{"compound": "monoclinic Nb4CN", "space_group": "C2/m", "method": "r²SCAN", "colour CIELAB (L*)": 77, "colour CIELAB (a*)": -1, "colour CIELAB (b*)": 0.00, "colour CIELAB (C*)": 1}
{"compound": "Rb6Cu2O5", "space_group": "Cm", "method": "HSE", "sizes of the largest moments within atomic spheres (Cu) [μB]": 0.65, "sizes of the largest moments within atomic spheres (O) [μB]": 0.18}